Computed values

According to r²SCAN+U, NiAu2ScO6 (space group C2/c) has a stiffness coefficient c44 of 15.3 GPa, a stiffness coefficient c55 of 48.2 GPa, a stiffness coefficient c66 of 56.4 GPa, a stiffness coefficient c15 of 53.3 GPa, a stiffness coefficient c25 of 4.9 GPa and a stiffness coefficient c35 of -1.9 GPa.

According to r²SCAN, triclinic Mn3Se2S2 (space group P-1) has a stiffness coefficient c24 of 5.6 GPa, a stiffness coefficient c25 of 2.2 GPa, a stiffness coefficient c26 of -7.5 GPa, a stiffness coefficient c34 of -6.8 GPa, a stiffness coefficient c35 of 6.1 GPa and a stiffness coefficient c36 of -8.1 GPa.

At the r²SCAN level, γ-Er2Si2O7 shows a stiffness coefficient c46 of -33.4 GPa.

At the r²SCAN+U level, orthorhombic InMoO4 (space group Cmmm) shows a stiffness coefficient c44 of 66.6 GPa, a stiffness coefficient c55 of 125 GPa and a stiffness coefficient c66 of 36.0 GPa.

According to r²SCAN, Y2PtGeSi (space group C2/m) has a stiffness coefficient c44 of 62.6 GPa, a stiffness coefficient c55 of 50.8 GPa, a stiffness coefficient c66 of 63.9 GPa, a stiffness coefficient c15 of 2.4 GPa, a stiffness coefficient c25 of 8.7 GPa and a stiffness coefficient c35 of 21.4 GPa.

According to r²SCAN, triclinic Rh4IrPt5 (space group P-1) has a stiffness coefficient c45 of 2.3 GPa, a stiffness coefficient c46 of 15.3 GPa and a stiffness coefficient c56 of 5.0 GPa.

At the r²SCAN level, rhombohedral Sr4HgSn2 (space group R-3m) shows a stiffness coefficient c11 of 57.8 GPa, a stiffness coefficient c12 of 15.8 GPa, a stiffness coefficient c13 of 15.9 GPa, a stiffness coefficient c33 of 55.7 GPa, a stiffness coefficient c44 of 21.9 GPa and a stiffness coefficient c14 of 2.6 GPa.

At the r²SCAN level, ScZnSb2 (space group Cm) shows a stiffness coefficient c46 of -2.8 GPa.